| Crystal | Case | Method | Remark | Shorter of the two reacting Si-O distances at the TS [Å] | Longer of the two Si-O distances involved in the reaction at the transition state [Å] | Length of the reacting Mo–O bond in the transition-state structure [Å] |
|---|---|---|---|---|---|---|
| non-crystalline TiO₂ with 4.1 surface OH groups per square nanometer | reaction O-[C3H9Si]* + MoO2Cl2 → O-MoOCl2(O[C3H9Si])* at a full inhibitor layer of (dimethylamino)trimethylsilane (bound by SiMe3(NMe2) + H* → SiC3H9* + C2H7N; 3.4 per nm²), 1.46 nm² of surface per supercell | r2SCAN+rVV10 | one patch of a glass that a learned potential made | 1.86 | 2.05 | 2.10 |